{"formula": "orthorhombic Ba2SmInSe5", "sg": "Cmc21", "xc": "r2SCAN+rVV10 and r2SCAN", "band center of the strongest IR absorption [cm^-1]": 143, "intensity of the strongest IR band [km/mol]": 275, "sum of IR intensities [km/mol]": 1873, "highest infrared-active longitudinal optical mode frequency [cm^-1]": 248}
{"formula": "orthorhombic SrCaCuO3", "sg": "Imm2", "xc": "r2SCAN and HSE06", "band center of the strongest IR absorption [cm^-1]": 399, "intensity of the strongest IR band [km/mol]": 579, "sum of IR intensities [km/mol]": 3425, "highest infrared-active longitudinal optical mode frequency [cm^-1]": 660}
{"formula": "monoclinic Ca2YAgS4", "sg": "P2/m", "xc": "r2SCAN", "band center of the strongest IR absorption [cm^-1]": 215, "intensity of the strongest IR band [km/mol]": 1102, "sum of IR intensities [km/mol]": 3801, "highest infrared-active longitudinal optical mode frequency [cm^-1]": 344}
{"formula": "triclinic Fe3Al2Si3", "sg": "P-1", "xc": "r2SCAN", "band center of the strongest IR absorption [cm^-1]": 353, "intensity of the strongest IR band [km/mol]": 1596, "sum of IR intensities [km/mol]": 11225, "highest infrared-active longitudinal optical mode frequency [cm^-1]": 522}
{"formula": "triclinic CaMn4Si5O15", "sg": "P-1", "xc": "r2SCAN+U and HSE06", "band center of the strongest IR absorption [cm^-1]": 938, "intensity of the strongest IR band [km/mol]": 2077, "sum of IR intensities [km/mol]": 17437, "highest infrared-active longitudinal optical mode frequency [cm^-1]": 1128}
{"formula": "orthorhombic LiMgAsO4", "sg": "Pnma", "xc": "r2SCAN", "band center of the strongest IR absorption [cm^-1]": 777, "intensity of the strongest IR band [km/mol]": 483, "sum of IR intensities [km/mol]": 3514, "highest infrared-active longitudinal optical mode frequency [cm^-1]": 922}
{"formula": "monoclinic BaSnS2", "sg": "P21/c", "xc": "r2SCAN+rVV10 and r2SCAN", "band center of the strongest IR absorption [cm^-1]": 191, "intensity of the strongest IR band [km/mol]": 313, "sum of IR intensities [km/mol]": 1615, "highest infrared-active longitudinal optical mode frequency [cm^-1]": 309}
{"formula": "orthorhombic MgCd2ZnO4", "sg": "Imma", "xc": "r2SCAN", "band center of the strongest IR absorption [cm^-1]": 291, "intensity of the strongest IR band [km/mol]": 1434, "sum of IR intensities [km/mol]": 5157, "highest infrared-active longitudinal optical mode frequency [cm^-1]": 540}
{"formula": "BaSrZrO4", "sg": "I4mm", "xc": "r2SCAN", "band center of the strongest IR absorption [cm^-1]": 548, "intensity of the strongest IR band [km/mol]": 1863, "sum of IR intensities [km/mol]": 7545, "highest infrared-active longitudinal optical mode frequency [cm^-1]": 688}
{"formula": "tetragonal BaCuSi4O10", "sg": "P4/ncc", "xc": "r2SCAN and HSE06", "band center of the strongest IR absorption [cm^-1]": 1000, "intensity of the strongest IR band [km/mol]": 2770, "sum of IR intensities [km/mol]": 12141, "highest infrared-active longitudinal optical mode frequency [cm^-1]": 1294}
{"formula": "EuBO3", "sg": "P-1", "xc": "PBEsol+U", "band center of the strongest IR absorption [cm^-1]": 1322, "intensity of the strongest IR band [km/mol]": 1038, "sum of IR intensities [km/mol]": 4653, "highest infrared-active longitudinal optical mode frequency [cm^-1]": 1441}
{"formula": "rhombohedral Ba4Ta2WO12", "sg": "R3m", "xc": "r2SCAN", "band center of the strongest IR absorption [cm^-1]": 125, "intensity of the strongest IR band [km/mol]": 4377, "sum of IR intensities [km/mol]": 21788, "highest infrared-active longitudinal optical mode frequency [cm^-1]": 885}